Calculated properties

LDA run on (112̄0)-oriented C1 Ge1 Si6 surface (space group R3m), 3.7 Å slab finished: ionisation energy = 5.17 eV
optB86b-vdW run on NbAsO5 (space group P4/n), (100) surface, 6.6 Å film finished: ionisation energy = 8.19 eV
r2SCAN run on (010)-oriented ordered Ga₀.₂Al₀.₈P₀.₂As₀.₈ surface (space group Cm), 6.0 Å slab finished: ionisation energy = 5.56 eV
r²SCAN+D3(BJ)-ATM run on Ag2AuGaF6 (space group C2/m), (010) surface, 17.1 Å film finished: ionisation energy = 6.69 eV
r2SCAN run on O5 P1 V1, neutral vanadium on the P site in a sheet, 28 atoms/cell finished: ionisation energy = 8.09 eV
SCAN+rVV10 run on MgSn3O4, neutral Mg vacancy in a sheet, 32-atom cell (remark: doubtful) finished: ionisation energy = 5.42 eV
HSE06@PBE run on CdCl2 (space group R-3m), sheet, 2 layers finished: ionisation energy = 8.91 eV
r2SCAN run on (001)-oriented wolframite-type FeMoO₄ surface, 4.9 Å slab finished: ionisation energy = 5.26 eV
N12-SX run on InAl3As3Sb (space group P3m1), (11-20) surface, 4.2 Å film finished: ionisation energy = 5.73 eV
HSE06 run on (100)-oriented Bi2 Co2 Sc1 Ta1 surface (space group Pmn2₁), 8.6 Å slab finished: ionisation energy = 4.35 eV
LDA run on (100)-oriented Cr2 O8 Sr3 surface (space group C2), 8.6 Å slab finished: ionisation energy = 3.84 eV
TASK run on (010)-oriented ordered Ge₀.₅Si₀.₅O₂ surface (space group Cmmm), 15.3 Å slab finished: ionisation energy = 8.00 eV
PBEsol run on RbLi2AcBi2 (space group P-3m1), (11-20) surface, 9.8 Å film finished: ionisation energy = 3.32 eV
HSE06 run on (100)-oriented As4 Be1 Sn2 Zn1 surface (space group I4̄), 14.3 Å slab finished: ionisation energy = 5.19 eV
AM05 run on (112̄0)-oriented ordered Cd₀.₈Zn₀.₂Se₀.₄Te₀.₆ surface (space group R3m), 4.4 Å slab finished: ionisation energy = 5.56 eV
r2SCAN run on I4 In1 Li1 O12, ultrathin sheet finished: ionisation energy = 7.25 eV